Calculated properties

[BEEF-vdW] AuYMg2(010) surface (space group #63), slab thickness = 15.2 Å (remark: doubtful: it includes the strain energy of another functional's geometry): surface energy = 1.03 J/m2
[vdW-DF3-opt2] Sr2Ca2SbBiO(100) surface (space group #107), slab thickness = 11.9 Å (remark: doubtful: it includes the strain energy of another functional's geometry): surface energy = 1.01 J/m2
[BEEF-vdW] PtRh3(100) surface (space group #139), slab thickness = 5.7 Å (remark: doubtful: it includes the strain energy of another functional's geometry): surface energy = 2.18 J/m2
[DFT-PBEsol] YSeF (yttrium selenide fluoride) (space group #194), (10-10) surface, slab thickness = 10.5 Å: surface energy = 0.92 J/m2
[SG4] ordered AlP0.25As0.5Sb0.25(100) surface (space group #121), slab thickness = 5.7 Å: surface energy = 0.38 J/m2
[hybrid DFT (HSE06)] Al6Cu2Ru(10-11) surface (space group #164), slab thickness = 9.9 Å (remark: doubtful: it includes the strain energy of another functional's geometry): surface energy = 1.51 J/m2
[vdW-DF2] Al4CuNi2(11-20) surface (space group #160), slab thickness = 6.9 Å (remark: doubtful: it includes the strain energy of another functional's geometry): surface energy = 0.87 J/m2
[r2SCAN+SOC] AuZr3(110) surface (space group #123), slab thickness = 4.5 Å: surface energy = 1.61 J/m2
[hybrid DFT (HSE06)] Mo4W2Ta(110) surface (space group #107), slab thickness = 11.1 Å (remark: doubtful: it includes the strain energy of another functional's geometry): surface energy = 3.42 J/m2
[DFT-PBEsol] PtPdGe(10-10) surface (space group #186), slab thickness = 14.2 Å: surface energy = 1.86 J/m2
[DFT (r2SCAN)] Mg2Ca6N(111) surface (space group #225), slab thickness = 17.7 Å: surface energy = 0.59 J/m2
[EAM (force field)] Ni3Pt2Co2(11-20) surface (space group #166), slab thickness = 5.2 Å: surface energy = 2.40 J/m2